Simulation summary

## α-cristobalite SiO2(101) with an F coverage of 4.9 nm⁻², etch step (*O)SiF3 + CH3F(g) → *OCH3 + SiF4(g) (CH3F breaking the last Si-O back bond; once the site has reacted with 2 HF), 1.63 nm² slab cell
ωB97M-V//r²SCAN+rVV10 with a CCSD(T) cluster correction results
remark: not checked against measurements
adsorption energy before reaction (negative if bound): -0.41 eV
energy change of reaction, separated reactants to products after desorption: -0.28 eV
energy of reaction from the isolated reactants to the adsorbed products, without desorption: -0.47 eV
desorption energy (E_des) of the gas-phase product: 0.19 eV

## H-terminated Si(001)-(2×1) with nonrebonded SB steps, reaction GeH2(g) + H* → GeH3* (insertion in a surface bond) at a surface Si atom at a step's edge, in-plane supercell area 4.73 nm²
RPBE//r²SCAN+rVV10 results
remark: not checked against measurements
adsorption energy before reaction (negative if bound): -0.29 eV
reaction energy from separated reactants to product: -1.35 eV